HSE06 on r2SCAN geometries run on a-InGaZnO₄ (cooling rate 270 K/ps), O atom (bonded to 1 In and 2 Ga; 2.69 Å from the defect) at an O vacancy holding two H (charge +2; as one H on metal and a hydroxyl; the missing O was bonded to 1 In, 1 Ga and 2 Zn; nearest metals Ga at 1.8 Å, In at 2.1 Å, Zn at 2.4 Å, Zn at 2.5 Å and In at 3.5 Å) (remark: such values missed their lab check; a learned potential made the glass) finished: C_Q (e²qQ/h) of ¹⁷O = 6.21 MHz